Relaxed structures from a DFT study of Ca on Ga's site next to F on O's site in Ga2O3 (C2/m); on the O site with 3 Ga at a mean 1.91 Å and the Ga site with 6 O at a mean 2.00 Å

They can include metastable forms, forms that only their symmetry keeps from distorting, and reference structures, such as a clean host or a free molecule. Many lattices were held, and may come from another functional. Learned potentials proposed many of the starting structures, and made any amorphous part.

A supercell with the defect (1 Ca, 1 F, 67 Ga and 101 O atoms, charge +1, net moment 1 μB), relaxed in HSE06:
170
Lattice="-3.3507 -4.5598 -11.2842 -1.3888 -12.1593 5.641 -10.8679 6.0797 -5.6454" pbc="T T T"
Ga -13.513 1.511 -15.264
O -13.041 -4.572 -13.497
O -13.056 -1.521 -13.496
O -13.033 1.528 -13.497
Ga -10.169 -0.011 -12.955
Ga -10.174 -3.055 -12.941
O -9.179 -4.578 -12.651
O -9.189 -1.534 -12.644
Ga -13.412 -6.081 -12.337
Ga -13.392 -3.046 -12.348
Ga -13.374 0.005 -12.339
O -11.523 -3.042 -11.656
O -11.503 -0.004 -11.652
O -11.507 -6.1 -11.646
O -5.383 -4.569 -11.638
O -7.417 -6.094 -10.989
O -13.59 -7.613 -10.931
O -13.583 -4.566 -10.942
O -7.45 -3.069 -10.905
O -13.571 -1.52 -10.934
Ga -11.714 -10.668 -10.264
Ga -11.724 -4.537 -10.258
Ga -11.732 -7.599 -10.235
Ga -5.537 -6.101 -10.236
Ga -5.561 -3.06 -10.234
Ga -11.693 -1.515 -10.238
Ga -11.689 1.524 -10.232
O -9.814 -4.515 -9.957
Ga -8.859 -9.155 -9.879
O -3.642 -6.087 -9.898
Ga -8.836 -6.025 -9.872
O -9.787 -1.525 -9.898
O -9.78 1.51 -9.921
O -9.769 -7.589 -9.807
Ga -8.784 -3.027 -9.593
Ga -8.817 -0.009 -9.585
O -12.033 -12.171 -9.082
O -12.062 -9.152 -9.129
O -12.077 -6.052 -9.126
O -5.938 -4.6 -9.063
O -12.046 -3.032 -9.081
O -5.892 -1.548 -9.066
O -12.031 0.004 -9.08
O -12.005 3.052 -9.076
O -5.936 -7.599 -9.041
F -8.248 -9.346 -8.089
O -8.268 -5.767 -8.073
O -8.354 -12.185 -7.81
O -8.349 -2.979 -7.818
O -8.317 0.026 -7.833
Ga -5.449 -13.683 -7.301
Ga -5.437 -10.655 -7.312
Ga -11.669 -9.149 -7.343
Ga -5.35 -7.601 -7.28
Ga -11.68 -6.056 -7.341
Ga -5.415 -4.552 -7.3
Ga -11.567 -3.036 -7.313
Ga -5.442 -1.52 -7.293
Ga -11.574 0.004 -7.307
Ga -11.551 3.04 -7.304
O -10.572 -10.625 -7.053
O -10.794 -7.598 -7.119
O -10.57 -4.585 -7.067
O -4.451 -12.17 -7.021
O -4.421 -9.151 -7.035
O -4.408 -6.056 -7.029
O -4.441 -3.034 -7.017
O -10.588 -1.513 -7.009
O -10.577 1.517 -7.013
O -10.573 4.561 -7.015
Ca -8.697 -7.612 -6.75
Ga -8.671 -13.731 -6.673
Ga -2.539 -3.04 -6.681
Ga -8.676 -1.463 -6.669
Ga -8.666 1.541 -6.678
Ga -8.695 -4.413 -6.569
Ga -8.723 -10.797 -6.528
O -6.783 -13.695 -5.994
O -6.791 -10.659 -6.034
O -12.929 -9.143 -5.987
O -12.938 -6.049 -5.985
O -6.769 -4.537 -6.028
O -6.773 -1.509 -5.993
O -6.77 1.527 -6
O -6.621 -7.601 -5.939
O -8.811 -5.905 -5.252
O -2.7 -4.563 -5.285
O -2.694 -1.517 -5.285
O -8.832 0.017 -5.271
O -8.827 3.039 -5.283
O -8.843 -12.234 -5.224
O -8.815 -9.298 -5.25
O -8.84 -2.976 -5.245
Ga -6.921 -12.19 -4.564
Ga -6.915 -9.131 -4.596
Ga -13.047 -7.594 -4.599
Ga -6.921 -6.08 -4.603
Ga -6.916 -3.018 -4.589
Ga -6.936 0.01 -4.591
Ga -6.938 3.034 -4.595
O -5.044 -15.222 -4.254
O -5.02 -12.179 -4.272
O -5.013 -9.142 -4.255
O -11.11 -7.592 -4.312
O -5.018 -6.078 -4.251
O -11.172 -4.536 -4.284
O -5.015 -3.034 -4.268
O -11.173 -1.503 -4.266
O -5.027 0.002 -4.265
O -11.161 1.529 -4.263
Ga -4.048 -13.702 -3.971
Ga -4.032 -10.659 -3.972
Ga -10.168 -9.138 -3.981
Ga -4.041 -7.61 -3.992
Ga -10.164 -6.045 -3.987
Ga -4.034 -4.562 -3.997
Ga -10.197 -3.02 -3.959
Ga -4.03 -1.512 -4.002
Ga -10.174 0.007 -3.977
Ga -10.155 3.039 -3.984
O -7.243 -10.662 -3.435
O -7.311 -7.602 -3.445
O -7.243 -4.538 -3.449
O -7.274 -1.514 -3.437
O -7.278 1.518 -3.43
O -3.565 -13.683 -2.204
O -3.578 -10.652 -2.198
O -9.716 -9.117 -2.209
O -3.583 -7.611 -2.213
O -9.712 -6.066 -2.213
O -3.561 -4.565 -2.229
O -9.706 -3.039 -2.202
O -3.555 -1.524 -2.235
O -3.574 1.506 -2.208
Ga -6.819 -10.637 -1.657
Ga -6.828 -7.593 -1.673
Ga -6.828 -4.553 -1.683
Ga -6.834 -1.528 -1.674
O -5.84 -12.163 -1.367
O -5.84 -9.111 -1.372
O -5.835 -6.07 -1.368
O -11.971 -4.557 -1.374
O -5.832 -3.039 -1.322
Ga -10.053 -7.595 -1.068
Ga -3.91 -6.095 -1.085
Ga -10.061 -4.558 -1.052
Ga -3.888 -3.046 -1.111
Ga -3.904 -0.012 -1.081
Ga -3.94 -12.163 -1.036
Ga -3.929 -9.125 -1.049
O -2.037 -9.116 -0.367
O -8.171 -7.599 -0.375
O -2.043 -6.074 -0.366
O -8.149 -4.551 -0.366
O -2.025 -3.043 -0.353
O -10.234 -6.089 0.343
O -4.074 -4.551 0.311
O -4.104 -10.625 0.367
O -4.097 -7.59 0.37
Ga -2.21 -7.596 1.042
Ga -2.218 -10.631 1.055
Ga -2.195 -4.561 1.057
O -6.42 -9.116 1.386
O -6.448 -6.119 1.356
Ga -5.437 -10.636 1.659
Ga -5.416 -7.613 1.686
O -2.53 -12.162 2.21
O -2.562 -9.111 2.21
O -2.552 -6.074 2.2
Ga -2.08 -12.16 3.984
